Simulation summary

Within PET-OMAD-S (machine-learned potential), a cadmium atom occupying a magnesium lattice site (Cd$_\text{Mg}$) in MgLa$_2$Y [No. 12] (sublattice concentration 1/8) is found to have a substitution energy of -0.87 eV.